DFT results

calcium osmium carbide Ca3OsC (space group Pmmm), (001)-oriented surface by r²SCAN+rVV10 -> surface energy 0.48 J m-2
barium palladium hydride BaPdH (space group Cmcm), (010)-oriented surface by DFT (r2SCAN) -> surface energy 0.40 J m-2
actinium ruthenium boride AcRu2B2 (space group Fddd), (111)-oriented surface by DFT-PBE -> surface energy 1.34 J m-2
La-Y compound LaY (space group P63/mmc), (10-11)-oriented surface by DFT-PBE -> surface energy 0.88 J m-2
zinc gallium arsenide ZnGa8As9 (space group I-4m2), (211)-oriented surface by DFT (r2SCAN) -> surface energy 0.80 J m-2
YAgSn (space group P63mc), (0001) surface by DFT (r2SCAN) -> surface energy 1.36 J m-2
MgH2F4 (space group R-3), (02-21) surface by r²SCAN+rVV10 -> surface energy 0.32 J m-2
V6O2N (space group P-31m), (10-10)-oriented surface by DFT (r2SCAN) -> surface energy 2.11 J m-2
Ba-Pt-Cd compound BaPtCd (space group Pnma), (100)-oriented surface by DFT (r2SCAN) -> surface energy 0.68 J m-2
Rb-La-Pt compound RbLaPt4 (space group P-3m1), (0001)-oriented surface, same facet, different termination by r²SCAN+rVV10 -> surface energy 0.69 J m-2
LiYTe2 (space group P-3m1), (10-13) surface by r²SCAN+rVV10 -> surface energy 0.51 J m-2
barium osmium silicide BaOs2Si2 (space group I4/mmm), (001)-oriented surface, same facet, different termination by DFT-PBE -> surface energy 0.94 J m-2
K7AgSc8Cl16F16 (space group Fmm2), (201)-oriented surface by DFT (r2SCAN) -> surface energy 0.39 J m-2
AuCu3-type YIn3 (space group Pm-3m), (110)-oriented surface by DFT-PBE -> surface energy 0.77 J m-2
Mg-Pt-Cd compound MgPt6Cd (space group Fm-3m), (111)-oriented surface by DFT-PBE -> surface energy 1.27 J m-2
strontium cobalt germanide SrCo2Ge2 (space group I4/mmm), (001)-oriented surface, non-spin-polarized by DFT-PBE -> surface energy 0.93 J m-2
cadmium iodide CdI (space group P-3m1), (0001)-oriented surface by r²SCAN+D4 -> surface energy 0.07 J m-2
YRhZn (space group Pnma), (102) surface by r²SCAN+rVV10 -> surface energy 1.56 J m-2
holmium gold silicide HoAuSi (space group P63mc), (0001)-oriented surface by DFT (r2SCAN) -> surface energy 1.53 J m-2
Rh-Sn compound RhSn2 (space group I4/mcm), (211)-oriented surface by DFT (r2SCAN) -> surface energy 0.91 J m-2
Ru2Si (space group Pnma), (013) surface by DFT (r2SCAN) -> surface energy 2.30 J m-2
Lu-Rh-Bi compound LuRhBi (space group F-43m), (110)-oriented surface by r²SCAN+rVV10 -> surface energy 1.34 J m-2
LaDySi (space group Pnma), (001) surface by DFT (r2SCAN) -> surface energy 1.05 J m-2
Ho3Ir3Ga8 (space group Immm), (010) surface by DFT (r2SCAN) -> surface energy 1.44 J m-2